First-principles data

CCHCHCC(ads) → CHCC(ads) + CHC(ads) on Ru(101̄5) was studied in rev-vdW-DF2 (remark: this method missed its lab check), where its activation energy from the adsorbed reactant equals 1.05 eV. the reaction MoO2Br2* → MoOBr2* + O* on Mo(321) was studied in r2SCAN+rVV10//rev-vdW-DF2 (remark: the same calculation in rev-vdW-DF2 missed its lab check; it probably has a faster way to split; further bonds break past the saddle), where its activation energy from the adsorbed reactant equals 0.19 eV and its ETS relative to the gas-phase reactant equals -6.97 eV. Within RPBE//rev-vdW-DF2, the reaction Rh(acac)(CO)2* → Rh(acac)(CO)* + CO* on Rh(111) precovered with 23.5 B per nm² (1.57 nm² cell, acac: acetylacetonate) (remark: the surface itself rearranges; the layer has a lower arrangement that the search missed; the search may have missed a lower arrangement of the layer; only an estimate, as no saddle converged) is found to have an activation energy from the adsorbed reactant of 0.86 eV. the reaction IrO(EtCp)* → IrO* + (EtCp)* on Ir(111) was studied in RPBE//rev-vdW-DF2 (remark: a much lower path may exist; DFT didn't follow the whole path), where its activation energy from the adsorbed reactant equals 1.45 eV. the formation of SiH₃SiH* and SiH₃* from SiH₃SiHSiH₃* on (101̄1)-oriented hexagonal MoSi₂ with a terminating Si layer was studied in RPBE//rev-vdW-DF2 (remark: a lower path, on which other bonds change too, may exist; the barrier may be far too high, as the path may not begin at the reactant's lowest pose), where its activation energy from the adsorbed reactant equals 0.46 eV. the reaction CH3O* → HCHO* + H* on Si-terminated HfSi(210) (axes b < c < a) was studied in rev-vdW-DF2 (remark: this method missed its lab check), where its activation energy from the adsorbed reactant equals 1.40 eV. Within optB88-vdW//rev-vdW-DF2, the decomposition of surface-bound CH₃NH₂ to surface-bound CH₃NH and hydrogen adatom on W(110) (remark: the same calculation in rev-vdW-DF2 missed its lab check) is found to have an activation energy from the adsorbed reactant of 0.91 eV and an ETS relative to the gas-phase reactant of -0.49 eV. Within r2SCAN+rVV10//rev-vdW-DF2, the reaction Ti(CH3CH(CH3)OH)(NH)* → Ti(NH)* + CH3CH(CH3)OH* on N/Ti-terminated TiN(100) (remark: the same calculation in rev-vdW-DF2 missed its lab check) is found to have an activation energy from the adsorbed reactant of 0.95 eV.